NaCl-type cadmium selenide, +2.4% uniaxial strain parallel to [111] by DFT-PBE -> lattice parameter a 5.761 Å, mass per unit volume 6.653 g cm⁻³, mean distance to the closest neighbouring atom 2.880 Å, shortest Se–neighbor distance in the first coordination shell 2.880 Å, maximum first-shell bond length around selenium 2.880 Å, strain averaged over the two transverse directions -0.748 %; vs lab value: unstrained CdSe (P63mc): density = 5.74 g/cm³ (300 K)
TiNbN<sub>2</sub> [P4/mmm, tetragonal], -2.4% equibiaxial strain in (001) by DFT-PBEsol -> lattice parameter a 2.974 Å, cell length c 4.333 Å, mass per unit volume 7.311 g cm⁻³, mean distance to the closest neighbouring atom 2.103 Å, shortest N–neighbor distance in the first coordination shell 2.103 Å, maximum first-shell bond length around nitrogen 2.167 Å
ordered Cd<sub>0.5</sub>Zn<sub>0.5</sub>S [P3m1, trigonal], +1% equibiaxial strain in (0001) by DFT-PBEsol -> lattice parameter a 3.971 Å, cell length c 12.94 Å, mass per unit volume 4.545 g cm⁻³, mean distance to the closest neighbouring atom 2.392 Å, shortest Cd–neighbor distance in the first coordination shell 2.484 Å, maximum first-shell bond length around cadmium 2.512 Å
MnGeVO<sub>4</sub> [I2<sub>1</sub>2<sub>1</sub>2<sub>1</sub>, orthorhombic] by PBE+U -> lattice parameter a 6.076 Å, unit-cell parameter b 8.777 Å, cell length c 12.22 Å
Ta<sub>2</sub>NbW<sub>2</sub>C<sub>5</sub> [R-3m, rhombohedral], -1.5% equibiaxial strain in (0001) by DFT-PBEsol -> lattice parameter a 3.067 Å, cell length c 38.65 Å, mass per unit volume 13.96 g cm⁻³, mean distance to the closest neighbouring atom 2.177 Å, shortest C–neighbor distance in the first coordination shell 2.151 Å, maximum first-shell bond length around carbon 2.214 Å
La3PbC [Pm-3m] by DFT-PBE -> lattice parameter a 5.242 Å, mass per unit volume 7.331 g cm⁻³, mean distance to the closest neighbouring atom 2.838 Å
C15 Mg<sub>2</sub>La by DFT-PBE -> lattice parameter a 8.779 Å, mass per unit volume 3.682 g cm⁻³, mean distance to the closest neighbouring atom 3.282 Å; vs lab value: a = 8.77 Å (Cu2Mg type (C15)), density = 3.677 g/cm³
FeSb [Cmcm], -2.4% biaxial strain in the (001) plane by DFT-PBEsol -> lattice parameter a 3.870 Å, unit-cell parameter b 6.648 Å, cell length c 5.077 Å, mass per unit volume 9.031 g cm⁻³, mean distance to the closest neighbouring atom 2.550 Å, shortest Fe–neighbor distance in the first coordination shell 2.538 Å; vs lab value: unstrained FeSb (hexagonal, P63/mmc): density = 8.05 g/cm³ (X-ray diffraction)
ordered FeSe<sub>0.75</sub>Te<sub>0.25</sub> [Pmm2, orthorhombic], -1% equibiaxial strain in (001) by DFT-PBEsol -> lattice parameter a 3.762 Å, unit-cell parameter b 4.859 Å, cell length c 6.644 Å, mass per unit volume 8.038 g cm⁻³, mean distance to the closest neighbouring atom 2.434 Å, shortest Fe–neighbor distance in the first coordination shell 2.367 Å
CdGeO<sub>2</sub>Br<sub>2</sub> [Pmm2, orthorhombic] by PBE+D3(BJ) -> lattice parameter a 3.423 Å, unit-cell parameter b 3.684 Å, cell length c 9.036 Å, mass per unit volume 5.492 g cm⁻³, mean distance to the closest neighbouring atom 2.191 Å, shortest Cd–neighbor distance in the first coordination shell 2.212 Å
Fe<sub>3</sub>Co [P4/mmm, tetragonal] by DFT-PBE -> lattice parameter a 4.033 Å, cell length c 2.838 Å, mass per unit volume 8.149 g cm⁻³, mean distance to the closest neighbouring atom 2.465 Å
Pb<sub>2</sub>SbBr [P3m1, trigonal] by DFT (r2SCAN) -> lattice parameter a 4.539 Å, cell length c 8.684 Å, mass per unit volume 6.603 g cm⁻³, mean distance to the closest neighbouring atom 3.097 Å, shortest Br–neighbor distance in the first coordination shell 3.134 Å, maximum first-shell bond length around bromine 3.525 Å